Computed values

RbAsF6 [R-3]
functional: r²SCAN+rVV10
lowest optical phonon frequency ω<sub>opt</sub>(Γ): 86 cm⁻¹
highest zone-centre vibrational frequency including the LO shift: 733 cm⁻¹

GaAl [I4/mmm]
functional: DFT (r2SCAN)
line resistivity at 8 nm linewidth and 300 K (square cross-section, r2SCAN): 10.7 micro-ohm cm

thortveitite-type Mg<sub>2</sub>As<sub>2</sub>O<sub>7</sub>
functional: the Bethe-Salpeter equation (on r²SCAN's bands)
total oscillator strength f<sub>tot</sub> of the first bright exciton: 1.28 per nm³
polarization-maximized oscillator strength of the lowest bright excitonic transition: 3.8 per nm³
BSE-calculated electron–hole binding energy of the lowest-lying spin-singlet exciton: 0.747 eV
first bright exciton energy above S<sub>1</sub>: 0.000 meV
energy of the first non-dark singlet exciton relative to the lowest singlet: 0.000 meV

PbInSeBr [R3m]
functional: r²SCAN with spin-orbit coupling
single-axis share of the spin texture at the conduction band minimum in r²SCAN: 72 %
spin splitting at the bottom of the conduction band with the r2SCAN meta-GGA: 35 meV
fraction of the valence-band-edge spin texture along a single axis (r2SCAN): 50 %
spin splitting at the top of the valence band with the r2SCAN meta-GGA: 34 meV
Rashba parameter at the conduction band minimum (r2SCAN): 0.96 eV Å

ZnIBr<sub>2</sub>Cl [C2/c]
functional: r²SCAN+rVV10
mean atomic volume: 33 A^3/atom

TiCoP [Pnma]
functional: DFT (r2SCAN)
formation energy: -1.1 eV atom⁻¹

TaVO<sub>5</sub> [Cmcm]
functional: r²SCAN+rVV10
magnetic moment: 0.0 μB per atom

CaIn<sub>2</sub>Te<sub>4</sub> [R-3m]
functional: r²SCAN+rVV10
magnetic moment: 0.0 μB per atom

RbKNa<sub>2</sub>Br<sub>4</sub> [R-3m]
functional: hybrid DFT (HSE06)
calculated bandgap energy: 5.4 eV

LiZn2 [I41/amd]
functional: DFT (r2SCAN)
magnetic moment: 0.0 μB per atom

AuScS<sub>2</sub> [R-3m]
functional: hybrid DFT (HSE06)
calculated minimum direct energy gap: 3.01 eV

Sc<sub>2</sub>MoN<sub>4</sub> [Fd-3m]
functional: DFT (r2SCAN)
formation energy: -1.3 eV atom⁻¹

NdOBr [R-3m]
functional: r²SCAN+rVV10
remark: 4f moments left out
magnetic moment: 0.0 μB per atom

KTaMoO6 [Cmm2], gap: G0W0, wavelength: 285, thickness: 500
functional: r²SCAN with independent particles and G0W0's gap, at long wavelengths
static refractive index in the independent-particle approximation: 2.22
Δn(ω→0) in the IPA: 0.055

Sr<sub>2</sub>AlSbO<sub>6</sub> [I4/m]
functional: hybrid DFT (HSE06)
formation energy: -2.6 eV atom⁻¹

In<sub>3</sub>Se<sub>4</sub> [P-3m1]
functional: r²SCAN+rVV10
magnetic moment: 0.0 μB per atom

B1 YN, temperature: 300
functional: DFT (r2SCAN)
LTC in the direction of easiest heat flow at 300 K from the phonon Boltzmann equation at the r2SCAN level: 21.25 W/m-K
smallest eigenvalue of the κ<sub>L</sub> tensor at 300 K (r2SCAN-BTE): 21.25 W/m-K
lattice thermal conductivity anisotropy ratio κ<sub>max</sub>/κ<sub>min</sub> at 300 K (BTE, r2SCAN): 1.00
isotope-pure κ<sub>ph</sub> at T = 300 K, averaged over directions (BTE, r2SCAN): 21.25 W/m-K
r2SCAN BTE mode-averaged phonon linewidth normalized by frequency at 300 K: 1.8 %
coherence fraction κ<sub>C</sub>/(κ<sub>P</sub> + κ<sub>C</sub>) at 300 K from r2SCAN BTE calculations: 1 %

Pb<sub>2</sub>CdO<sub>2</sub>Cl<sub>2</sub> [C2/m]
functional: r²SCAN+rVV10
remark: without LO-TO splitting
top zone-centre optical mode: 478 cm⁻¹

Zr<sub>4</sub>InC<sub>3</sub> [R-3m]
functional: DFT-PBEsol
300 K nanowire resistivity for a square cross section 8 nm on a side: 36.4 micro-ohm cm

NaNiAs [P4/nmm], wavelength: 633, thickness: 10
functional: PBEsol, from the optical spectrum
Drude plasma frequency: 4.52 eV

YBeAl3 [I4mm]
functional: DFT (r2SCAN)
phonon-limited resistivity at 300 K along the most conductive direction (r2SCAN): 23.34 micro-ohm cm
ρ<sub>max</sub>/ρ<sub>min</sub> over crystal directions in r2SCAN: 1.18
phonon-limited resistivity at 77 K from the Ziman formula (r2SCAN): 2.75 micro-ohm cm
relative temperature coefficient of the electron-phonon resistivity, d(ln ρ)/dT, at 300 K: 0.40 % per K
Drude relaxation time at 300 K (r2SCAN): 17.7 fs
plasma energy ħω_p (r2SCAN): 3.36 eV

LiBa<sub>2</sub>LaPb<sub>2</sub> [P-4m2]
functional: r²SCAN with spin-orbit coupling
signed inversion gap at the r2SCAN level (positive if normal, negative if inverted): -0.14 eV

PtSbTe [P2<sub>1</sub>3]
functional: DFT (r2SCAN)
fraction of incident solar radiation absorbed by a flat surface: 47 %
−ε′/ε″ (300 nm): 0.23
reflectance at 300 nm: 53 %
visible light transmittance of a film 10 nm thick: 19 %

Sr2HfS4 [I4/mmm]
functional: r²SCAN+rVV10
mean atomic volume: 26 A^3/atom

HfCuSi<sub>2</sub> [P4/nmm]
functional: r²SCAN with the coupling to phonons
γ (r2SCAN): 4.33 mJ/(mol K²)

YBe<sub>2</sub>Si<sub>2</sub> [P-3m1]
functional: DFT (r2SCAN)
ρ<sub>calc</sub>: 3.25 g/cm^3
signed distance to the hull of all other phases (positive above): 260 meV per atom
energy of cohesion: 4.42 eV atom⁻¹
D(E<sub>F</sub>): 0.37 per eV per atom

MgS<sub>2</sub> [Pa-3]
functional: PBEsol, quasi-harmonic to first order
average linear thermal expansion coefficient at 300 K (PBEsol): 11.3 ×10⁻⁶ K⁻¹
average α<sub>L</sub> (PBEsol, 300–1000 K): 12.5 ×10⁻⁶ K⁻¹
PBEsol Grüneisen parameter γ at 300 K: 1.11
α<sub>V</sub> B<sub>T</sub> (300 K, PBEsol): 2.17 MPa/K

SrCa<sub>2</sub>I<sub>6</sub> [P312]
functional: DD-r²SCANH with spin-orbit coupling
energy by which the lowest direct gap exceeds the band gap with the DD-r2SCANH functional: 0.35 eV

Sc<sub>3</sub>MoC<sub>4</sub> [Immm]
functional: DFT (r2SCAN)
mean atomic volume: 12 A^3/atom

AsTeI [P3m1]
functional: r²SCAN+rVV10, averaged at 300 K
avg. m<sub>h</sub>*: 0.60 mₑ

SrTl<sub>3</sub> [I4/mmm]
functional: DFT (r2SCAN)
magnetic moment: 0.0 μB per atom

ScO(OH)·H2O [P21]
functional: r²SCAN+D4
mean atomic volume: 10 A^3/atom